Calculated properties

gaseous GeCl3(NHMe), name: trichloro(methylamino)germane by binary-encounter-Bethe (BEB) theory on G0W0 levels//ωB97X-D3(BJ) (remark: not checked against measurements) => electron energy at the peak of the ionization cross section 70 eV
gaseous SnH3(OiPr), name: trihydrido(isopropoxo)tin by binary-encounter-Bethe (BEB) theory on G0W0 levels//ωB97X-D3(BJ) (remark: not checked against measurements) => electron energy at the peak of the ionization cross section 71 eV
gaseous SnH2(NCMe), name: (acetonitrile)dihydridotin by binary-encounter-Bethe (BEB) theory on G0W0 levels//ωB97X-D3(BJ) (remark: not checked against measurements) => electron energy at the peak of the ionization cross section 60 eV
gaseous TePhCl, name: chloro(phenyl)tellurium by binary-encounter-Bethe (BEB) theory on Hartree-Fock orbitals with an ωB97M-V threshold (remark: not checked against measurements) => electron energy at the peak of the ionization cross section 68 eV
gaseous AlMe2(SiH3), name: dimethyl(silyl)aluminium by binary-encounter-Bethe (BEB) theory on G0W0 levels//ωB97X-D3(BJ) (remark: not checked against measurements) => electron energy at the peak of the ionization cross section 61 eV
gaseous GeCl2(CO), name: carbonyldichlorogermanium by binary-encounter-Bethe (BEB) theory on G0W0 levels//ωB97X-D3(BJ) (remark: not checked against measurements) => electron energy at the peak of the ionization cross section 68 eV
gaseous P(NEt2)2(OH), name: bis(diethylamino)(hydroxy)phosphine by binary-encounter-Bethe (BEB) theory on G0W0 levels//ωB97X-D3(BJ) (remark: not checked against measurements) => electron energy at the peak of the ionization cross section 74 eV
gaseous AlHI, name: hydridoiodoaluminium by binary-encounter-Bethe (BEB) theory on G0W0 levels//ωB97X-D3(BJ) (remark: not checked against measurements) => electron energy at the peak of the ionization cross section 50 eV
gaseous Si(iPr)3, name: triisopropylsilicon by binary-encounter-Bethe (BEB) theory on G0W0 levels//ωB97X-D3(BJ) (remark: not checked against measurements) => electron energy at the peak of the ionization cross section 69 eV
gaseous GeH2(py), name: dihydrido(pyridine)germanium by binary-encounter-Bethe (BEB) theory on G0W0 levels//ωB97X-D3(BJ) (remark: not checked against measurements) => electron energy at the peak of the ionization cross section 66 eV
gaseous CH2FCF3, name: 1,1,1,2-tetrafluoroethane by binary-encounter-Bethe (BEB) theory on G0W0 levels//ωB97X-D3(BJ) (remark: not checked against measurements) => electron energy at the peak of the ionization cross section 113 eV
gaseous AsClBr, name: bromochloroarsenic by binary-encounter-Bethe (BEB) theory on G0W0 levels//ωB97X-D3(BJ) (remark: not checked against measurements) => electron energy at the peak of the ionization cross section 60 eV
gaseous B(OMe)2, name: dimethoxoboron by binary-encounter-Bethe (BEB) theory on G0W0 levels//ωB97X-D3(BJ) (remark: not checked against measurements) => electron energy at the peak of the ionization cross section 82 eV
gaseous SiH3I, name: iodosilane by binary-encounter-Bethe (BEB) theory on G0W0 levels//ωB97X-D3(BJ) (remark: not checked against measurements) => electron energy at the peak of the ionization cross section 56 eV
gaseous GaHBr2, name: dibromohydridogallium by binary-encounter-Bethe (BEB) theory on G0W0 levels//ωB97X-D3(BJ) (remark: not checked against measurements) => electron energy at the peak of the ionization cross section 64 eV
gaseous PCl4, name: phosphorus tetrachloride by binary-encounter-Bethe (BEB) theory on G0W0 levels//ωB97X-D3(BJ) (remark: not checked against measurements) => electron energy at the peak of the ionization cross section 68 eV